First-principles data

formula; space group; expt.; theory; result
Mg5Hg3; P63/mcm; -; r²SCAN+rVV10; "density 7.10 g/cm³; energy above competing phases 3 meV/atom; cohesive energy 1.64 eV/atom; states at Fermi level 0.28 per eV per atom"
Bi2O6Sr; P-31m, trigonal; -; r²SCAN; "density 6.92 g/cm³; energy above competing phases 21 meV/atom; cohesive energy 4.09 eV/atom"
BiNiO3; R3c, rhombohedral; -; r²SCAN; "density 9.19 g/cm³; energy above competing phases 32 meV/atom; cohesive energy 4.24 eV/atom"
Rb2GeTe2S; C2/m; -; r²SCAN+rVV10; "density 3.94 g/cm³; energy above competing phases 19 meV/atom; cohesive energy 3.17 eV/atom"
GeP3; R-3m, rhombohedral; -; r²SCAN; "density 3.78 g/cm³; cohesive energy 3.48 eV/atom; states at Fermi level 0.20 per eV per atom"
CsRh2Si2; I4/mmm; -; r²SCAN; "density 5.38 g/cm³; cohesive energy 4.75 eV/atom; states at Fermi level 0.393 per eV per atom"
TlCuBe2Te4; Pc; -; r²SCAN; "density 6.21 g/cm³; energy above competing phases 42 meV/atom; cohesive energy 3.12 eV/atom"
ordered In2Te0.5Se2.5; Pm, monoclinic; -; r²SCAN+rVV10; "density 5.71 g/cm³; energy above competing phases 6 meV/atom; cohesive energy 3.28 eV/atom"
Au2Sn; Pnma, orthorhombic; -; r²SCAN; "density 13.28 g/cm³; cohesive energy 3.43 eV/atom; states at Fermi level 0.316 per eV per atom"
Ga2S4Sr; Cccm, orthorhombic; -; r²SCAN; "density 3.53 g/cm³; energy above competing phases 14 meV/atom; cohesive energy 4.12 eV/atom"
CsTi2(PO3F)2(PO4)F2; P2/c; -; r²SCAN; "density 2.92 g/cm³; energy above competing phases -2 meV/atom; cohesive energy 5.52 eV/atom"
ordered Ba0.75Ca0.25TiO3; Amm2, orthorhombic; -; r²SCAN; "density 5.44 g/cm³; energy above competing phases 22 meV/atom; cohesive energy 6.45 eV/atom"
InNbPbS2; Amm2, orthorhombic; -; r²SCAN; "density 6.92 g/cm³; cohesive energy 4.33 eV/atom; states at Fermi level 0.236 per eV per atom"
N3Ti4; Pm-3m, cubic; -; r²SCAN; "density 5.17 g/cm³; energy above competing phases 108 meV/atom; cohesive energy 6.39 eV/atom; states at Fermi level 0.61 per eV per atom"
scheelite SrWO4; I41/a; density 6.35 g/cm³ (scheelite, calculated from X-ray cell); r²SCAN; "density 6.33 g/cm³; energy above competing phases -122 meV/atom; cohesive energy 6.41 eV/atom"
ordered Cd0.5Zn0.5SiSb2; I-4, tetragonal; -; r²SCAN+rVV10; "density 5.25 g/cm³; energy above competing phases 68 meV/atom; cohesive energy 2.95 eV/atom"
Li3Br3(ClO2)2; C2; -; r²SCAN+rVV10; "density 2.72 g/cm³; energy above competing phases 233 meV/atom; cohesive energy 2.73 eV/atom"
CaLaGaO4; Pnma; -; r²SCAN; "density 4.80 g/cm³; energy above competing phases -15 meV/atom; cohesive energy 5.94 eV/atom"
B2Rh3Y; P6/mmm, hexagonal; -; r²SCAN; "density 8.87 g/cm³; energy above competing phases 2 meV/atom; cohesive energy 6.24 eV/atom; states at Fermi level 0.37 per eV per atom"
Hg4Pt5; I4/mmm, tetragonal; -; r²SCAN; "density 18.89 g/cm³; energy above competing phases 116 meV/atom; cohesive energy 3.33 eV/atom; states at Fermi level 0.36 per eV per atom"
BeMgNi2; P4/mmm, tetragonal; -; r²SCAN; "density 5.64 g/cm³; energy above competing phases 70 meV/atom; cohesive energy 3.94 eV/atom; states at Fermi level 0.27 per eV per atom"
InMo2O8Tl3; P1, triclinic; -; r²SCAN+rVV10; "density 6.68 g/cm³; cohesive energy 4.83 eV/atom"
In2ZrBr6; Fm-3m; -; r²SCAN; "density 4.49 g/cm³; energy above competing phases 15 meV/atom; cohesive energy 3.30 eV/atom"
GeHfIr; Pnma, orthorhombic; -; r²SCAN; "density 14.94 g/cm³; energy above competing phases -79 meV/atom; cohesive energy 6.68 eV/atom; states at Fermi level 0.58 per eV per atom"
ScMgGe; Pnma; -; PBE; "density 3.97 g/cm³; energy above competing phases 34 meV/atom; cohesive energy 3.67 eV/atom; states at Fermi level 0.75 per eV per atom"
ordered Ga0.5Al0.5N; P3m1, trigonal; -; r²SCAN; "density 4.75 g/cm³; energy above competing phases 6 meV/atom; cohesive energy 5.14 eV/atom"
AcPd; Cmcm, orthorhombic; -; r²SCAN; "density 9.77 g/cm³; energy above competing phases -45 meV/atom; cohesive energy 4.65 eV/atom; states at Fermi level 0.63 per eV per atom"
GePoO4; I41/amd; -; r²SCAN; "density 7.19 g/cm³; energy above competing phases 36 meV/atom; cohesive energy 4.32 eV/atom"
α-O2Se; -; density 4.16 g/cm³ (selenolite, calculated from X-ray cell); r²SCAN; "density 4.05 g/cm³; energy above competing phases -206 meV/atom; cohesive energy 3.44 eV/atom"
F6NOP; R3, rhombohedral; -; rev-vdW-DF2; "density 2.65 g/cm³; energy above competing phases -18 meV/atom"
CaHgNa2; P4mm, tetragonal; -; r²SCAN+rVV10; "density 3.78 g/cm³; energy above competing phases 39 meV/atom; cohesive energy 1.57 eV/atom; states at Fermi level 0.50 per eV per atom"
cubic CaO3Si perovskite; -; density 4.258 g/cm³ (cubic perovskite, 298 K, zero-pressure value from equation-of-state fit, DAC X-ray diffraction); r²SCAN; "density 4.24 g/cm³; energy above competing phases 195 meV/atom; cohesive energy 6.14 eV/atom"